Calculated properties

rev-vdW-DF2 predicts that ordered NbBr2.5Cl1.5 [Cm] (remark: doubtful: it includes the strain energy of another functional's geometry) has an energy of mixing ΔE_mix (reference states: NbCl4 and NbBr4, both in space group C2/m) of 13.07 meV per atom.